With HSE06, we obtain for AlScBa2Te5 (space group Cmc21) a calculated smallest direct gap of 1.82 eV.
With r²SCAN, we obtain for Sr2HgS3 (space group C2/m) a calculated smallest direct gap of 3.11 eV.
Calculations on CsOH (space group P4mm) with HSE06 yield a calculated smallest direct gap of 5.41 eV.
With r2SCAN+U, we obtain for CrTlCl3 (space group C2/c) a calculated smallest direct gap of 0.59 eV.
With r2SCAN+U, we obtain for NiKCs2F6 (space group I4/mmm) a calculated smallest direct gap of 1.25 eV.
With HSE06, we obtain for NiHfS2 (space group Pnma) a calculated smallest direct gap of 0.71 eV and a calculated Eg (with SOC) of 0.67 eV.
With r²SCAN, we obtain for IrMg2H5 (space group P4/nmm) a calculated smallest direct gap of 2.28 eV.
Calculations on AgYO2 (space group P63/mmc) with HSE06 yield a calculated smallest direct gap of 4.35 eV.
With r2SCANh, we obtain for Li7Ge2O6F3 (space group P-31m) a calculated smallest direct gap of 7.07 eV and a ρ of 3.92 g/cm³.
Calculations on SrZrN2 (space group R-3m) with HSE06 yield a calculated smallest direct gap of 1.72 eV.
Calculations on ScBe3N3 (space group P63/mmc) with HSE06 yield a calculated smallest direct gap of 3.61 eV.
Calculations on Cd2CaSb2 (space group P-3m1) with HSE06 yield a calculated smallest direct gap of 0.87 eV.
Calculations on Sr2BaBr6 (space group P-31m) with HSE06 yield a calculated smallest direct gap of 5.72 eV.
With r²SCAN, we obtain for SnIn2MgSb4 (space group I-42m) a calculated smallest direct gap of 0.43 eV.
With HSE06, we obtain for BaCuScSe3 (space group Cmcm) a calculated smallest direct gap of 1.74 eV.
With HSE06, we obtain for MnVO3 (space group P-1) a calculated smallest direct gap of 2.08 eV.
With HSE06, we obtain for NbLuSr2O6 (space group I4mm) a calculated smallest direct gap of 4.50 eV.
With HSE06, we obtain for Pd3Na2O4 (space group Immm) a calculated smallest direct gap of 1.97 eV and a ρ of 6.49 g/cm³. Measurements on it find a density of 6.5 g/cm³ (orthorhombic, X-ray density, X-ray diffraction).
With HSE06, we obtain for Ba2ClF3 (space group P4/nmm) a calculated smallest direct gap of 7.14 eV.
With r2SCANh, we obtain for AlBeLi2NaS4 (space group P21) (nonmagnetic calculation) a calculated smallest direct gap of 5.29 eV and a ρ of 1.93 g/cm³.
With HSE06, we obtain for AgTlS2 (space group Pna21) a calculated smallest direct gap of 0.48 eV.
With HSEsol, we obtain for vacancy-ordered double perovskite cesium hexabromopalladate(IV) a calculated smallest direct gap of 1.70 eV, a ρ of 4.71 g/cm³ and an E_compound − E_competing phases of -33 meV atom⁻¹.
With r2SCAN+rVV10, we obtain for Rb2Te2 (space group Pbam) a calculated smallest direct gap of 1.22 eV.
Calculations on CsCa4P3 (space group P4/mmm) with HSEsol yield a calculated smallest direct gap of 1.42 eV, a ρ of 2.40 g/cm³ and an E_compound − E_competing phases of 150 meV atom⁻¹.